According to PBEsol at r2SCAN's lattice, Zr on La's site next to interstitial O in hexagonal La2O3 [P-3m1] (charge -1, C3 but nearly C3v symmetry) has an oxygen–zirconium bond distance in the defect center of 1.935 Å.
At the r2SCAN+rVV10 level, a surface O atom (bonded to Zr, and to Zr of the adsorbate; 0.3 Å above the adsorbate-free surface's top heavy atom) beside the adsorbed product of the step (O)2Zr(C5H5)(NMe2)* + H2O → (O)2Zr(C5H5)(OH)* + HNMe2 (earlier: ZrCp(NMe2)3 binds at O-H and loses NMe2 as HNMe2, then the grafted group loses NMe2 as HNMe2 to another O-H) on ZrO2(-111) (monoclinic, hydroxylated, bridging OH at 4.5 nm⁻²) (coverage 0.75 per nm²) (remark: the product may have lower forms) shows a d_O-Zr of 2.03 Å and a length of the O-Zr bond to the adsorbed species of 1.92 Å.